compound & space group & system & method & remark & result \\
\hline
gaseous Ru(NH2)(hfac)(CO)2 & - & name: amidodicarbonyl(hexafluoroacetylacetonato)ruthenium & binary-encounter-Bethe (BEB) theory on G0W0 levels//ωB97X-D3(BJ) & not checked against measurements & maximum total ionisation cross section by electron impact 32.1 Å²; incident electron energy at maximum ionization cross section 98 eV \\
AlN & - & Y_Al-Mg_Al complex, charge +1, spin 1, about C1 symmetry, nucleus: Al with 4 N at 1.86 to 1.90 Å, 3.31 Å from the atom with the most spin & r2SCAN on HSE06 geometries & - & e²qQ/h of ²⁷Al 4.29 MHz; spin density integrated over the atom's Voronoi cell -0.006 electrons \\
InGaZnO4 & P2/m & N on O's site next to Sn on In's site, with its cations ordered, on the In site with 6 O neighbours at a mean 2.19 Å and the O site with 3 In + 1 Zn neighbours at a mean 2.12 Å, net spin 2 μB at charge +2 and 1 μB at charge +1, in a metastable form at charge +1 & HISS & one charge is never the lowest (negative U); the pair isn't bound at some charges; such values missed their lab check & 0 K emission peak width (FWHM) for capture of a CBM electron by the +2 charge state 0.49 eV \\
BiSbTe3 & P2/m & Ba_Sb center, ordered alloy, under the most favorable growth conditions for the defect, Δμ_Ba = -4.34 eV and Δμ_Sb = -0.33 eV relative to the elemental phases & r2SCAN+rVV10 with HSE06 band edges + a hydrogenic model with r2SCAN's band mass & an unsure finite-size correction; not checked against measurements & E_form at the VBM (q = 0) 1.14 eV \\